Computed values

crystal  space group  system  functional  remark  (+1/-1) charge transition level above the VBM at +2% biaxial strain in the (001) plane [eV]
wurtzite GaN  P6_3mc  F_N–Mn_Ga, ground-state configuration in each charge state  HSE  it may have changed its form; a charge isn't stable at this strain; not checked against measurements  2.965